- α-cristobalite SiO2(101), reconstructed and bearing NH2, with 3.7 HF nm⁻² adsorbed, surface area of 1.63 nm² per cell: HSE06//r²SCAN+rVV10 (remark: the surface is metastable, as it has a lower form) surface-modification-induced change in vacuum level relative to the electrostatic potential at the slab center 0.42 eV